Simulation summary

When a neutral arsenic-on-phosphorus antisite defect (As_P) in B2PAs (#8) (under +1.2% of biaxial strain in the (10-10) plane ({211} on the underlying cubic axes), 36-atom cell) is calculated with DFT (PBEsol), the avg. 1NN radial relaxation around the defect (+ outward, − inward) is 0.075 angstrom and the largest displacement of a host atom is 0.080 angstrom.
We ran PBEsol+U on a neutral F interstitial in BaUO4 (Pbcm) (24-atom cell) and found that its calculated largest gap near E_F is 2.305 eV and its calculated HOMO-LUMO gap is 0.521 eV.
We ran HSE12s on a (010) surface slab of MoPt2Si2Ge (about 9 Å thick (on the ordered crystal's own axes)) and found that its E_vac − E_F is 4.14 eV.
When Ba7ZrCa4Au4 (Imm2) (far pair) is calculated with DFT (r2SCAN) (remark: doubtful), the binding energy E_b of the defect pair (negative for attraction) is -0.107 eV.